First-principles data

## TiO2 with a rutile-type crystal structure, (110) film at +2% biaxial strain, space group Ima2
PBEsol results
remark: not checked against measurements
elastic strain energy relative to the stress-free state: 31.4 meV per formula unit
average biaxial stress (+ tensile, − compressive): 7.5 GPa

## Si-C bond breaking in the Si(CH2SiH3)2(OH)-CH2SiH3 model cluster for SiC or SiCO (etchant: HF, solvent: water), 3 additional explicit water molecules, 1 M etchant, dissociative pathway
ωB97M-V/SMD//B3LYP-D4 results
remark: this method missed its lab check; no saddle was found, so a constrained structure stands in for it
electronic energy of TS2 (Si-C bond cleavage and H transfer) relative to the separated reactants: 99.8 kJ mol⁻¹
electronic energy of the third transition state relative to the separated reactants (Si-F forms and 3 H transfers): 80.9 kJ/mol

## amorphous 5:1:6 indium-gallium-zinc oxide, O atom (bonded to 4 In at 2.13 to 2.35 Å), quenched structure 2, no defects
r2SCAN results
remark: such values missed their lab check; a learned potential made the glass
¹⁷O NMR quadrupolar coupling parameter C_Q: -1.11 MHz
asymmetry η_Q of the quadrupole coupling tensor: 0.79

## InGaZnO4 (amorphous), In atom (with a share of the trapped electrons; neighbours O at 2.10, 2.11, 2.23 and 2.36 Å; nearest metal In at 2.70 Å; 1.76 Å from the defect) at an O vacancy (charge 0; the missing O was bonded to 2 In and 1 Zn; nearest metals In at 1.8 Å, In at 1.8 Å, Zn at 2.9 Å, Zn at 3.4 Å and Ga at 3.6 Å)
r2SCAN ΔSCF results
remark: not checked against measurements; a learned potential made the glass
In 3d chemical shift in binding energy, referenced to the average of all In sites in the defect-free film: -0.47 eV